Simulation summary

Calculations on the decomposition of surface-bound H2O to surface-bound OH and H on Ir(211) with 1.8 coadsorbed CH2CHCH2 per nm² (1.09 nm² cell) with harmonic transition-state theory on optB88-vdW//rev-vdW-DF2 (remark: the same calculation in rev-vdW-DF2 missed its lab check on clean surfaces' barriers) yield a 200 °C forward rate constant, log10(k/s⁻¹) of 9.2, a 300 °C forward rate constant, log10(k/s⁻¹) of 9.8, a 400 °C forward rate constant, log10(k/s⁻¹) of 10.2 and a log10 of the reverse rate constant in s⁻¹ at 300 °C, per site at unit coverages of 2.9. With harmonic transition-state theory on rev-vdW-DF2, we obtain for CH3N(CH3)CH2CH(ads) → CH3N(CH3)CHCH(ads) + H(ads) on CoSi2(110) with mixed Co/Si termination (remark: this method missed its lab check on barriers) a 200 °C forward rate constant, log10(k/s⁻¹) of 6.6, a 300 °C forward rate constant, log10(k/s⁻¹) of 7.8, a 400 °C forward rate constant, log10(k/s⁻¹) of 8.6 and a log10 of the reverse rate constant in s⁻¹ at 300 °C, per site at unit coverages of 6.7. With harmonic transition-state theory on r²SCAN+rVV10//rev-vdW-DF2, we obtain for the reaction Mo(CH2CHCH2)Cp(CO)2* → Mo(cyclo[CCHCHCHCH])(CH2CHCH2)(CO)2* + H* on Mo(321) (remark: the same calculation in rev-vdW-DF2 missed its lab check on barriers; an adsorbate's ring lies on the surface, and has nearly left its metal) a 200 °C forward rate constant, log10(k/s⁻¹) of 4.6, a 300 °C forward rate constant, log10(k/s⁻¹) of 6.1, a 400 °C forward rate constant, log10(k/s⁻¹) of 7.1 and a log10 of the reverse rate constant in s⁻¹ at 300 °C, per site at unit coverages of -5.6. With harmonic transition-state theory on r²SCAN+rVV10//rev-vdW-DF2, we obtain for the reaction TiCpCl3* → TiCpCl2* + Cl* on Si-terminated C54-TiSi2(111) precovered with 13.9 H per nm² (1.36 nm² cell) (remark: the same calculation in rev-vdW-DF2 missed its lab check on clean surfaces' barriers; the surface itself rearranges; may include a further rebuilding of the surface; may be too fast, as any rise to the separated fragments isn't counted) a 200 °C forward rate constant, log10(k/s⁻¹) of 2.5, a 300 °C forward rate constant, log10(k/s⁻¹) of 4.1, a 400 °C forward rate constant, log10(k/s⁻¹) of 5.3 and a common logarithm of the reaction probability per surface collision from the gas phase at 300 °C, layer blocking not included of -8.3. With harmonic transition-state theory on optB88-vdW//rev-vdW-DF2, we obtain for the splitting of surface-bound CH3OH into surface-bound CH2OH and H on the ruthenium (10-15) surface already carrying 1.8 ethylcyclopentadienyl ligands per square nanometer (1.69 nm² cell) (remark: the same calculation in rev-vdW-DF2 missed its lab check on clean surfaces' barriers) a 200 °C forward rate constant, log10(k/s⁻¹) of 7.4, a 300 °C forward rate constant, log10(k/s⁻¹) of 8.4, a 400 °C forward rate constant, log10(k/s⁻¹) of 9.0 and a log10 of the reverse rate constant in s⁻¹ at 300 °C, per site at unit coverages of 4.6. Calculations on the reaction Rh(acac)(CO)2* → Rh(CH3C(O)CHC(CH2)O)(CO)2* + H* on Rh(111) precovered with 3.8 CO per nm² (1.57 nm² cell, acac: acetylacetonate) with harmonic transition-state theory on rev-vdW-DF2 (remark: this method missed its lab check on clean surfaces' barriers; may be too fast, as any rise to the separated fragments isn't counted) yield a 200 °C forward rate constant, log10(k/s⁻¹) of 8.9, a 300 °C forward rate constant, log10(k/s⁻¹) of 9.5, a 400 °C forward rate constant, log10(k/s⁻¹) of 10.0 and a common logarithm of the reaction probability per surface collision from the gas phase at 300 °C, layer blocking not included of 0.0. With harmonic transition-state theory on RPBE//rev-vdW-DF2, we obtain for the reaction Cu(hfac)(cod)* → Cu(CF3C(O)CC(CF3)O)(cod)* + H* on Al-terminated θ-CuAl2(001) precovered with 3.8 C2H5 per nm² (1.83 nm² cell, cod: 1,5-cyclooctadiene, hfac: hexafluoroacetylacetonate) (remark: the layer rearranges into a higher form than its reference, and a lower one may exist; an adsorbed state may be short-lived; it may split as it lands; the surface itself rearranges; may be too fast, as any rise to the separated fragments isn't counted; the reactant is unbound in this method, so this means little) a 200 °C forward rate constant, log10(k/s⁻¹) of -12.3, a 300 °C forward rate constant, log10(k/s⁻¹) of -7.8 and a 400 °C forward rate constant, log10(k/s⁻¹) of -4.7. Calculations on the reaction Hf(NH2)Cp2Cl2* → Hf(HCl)Cp2(NH)Cl* on Hf/N-terminated HfN(100) with harmonic transition-state theory on rev-vdW-DF2 (remark: this method missed its lab check on barriers; an adsorbate's ring lies on the surface, and has nearly left its metal; the path's real top is probably higher; only an estimate, as no saddle converged) yield a 200 °C forward rate constant, log10(k/s⁻¹) of -13.1, a 300 °C forward rate constant, log10(k/s⁻¹) of -8.5, a 400 °C forward rate constant, log10(k/s⁻¹) of -5.3 and a decadic logarithm of the backward rate coefficient in s⁻¹ at 300 °C of 2.1.